DFT results

Q: What does r²SCAN give for the (01-12) surface of Ti3Ru4Zn in R-3m (ending in half a plane of Ti over 2 Ru)?
A: The surface formation energy is 2.78 J/m².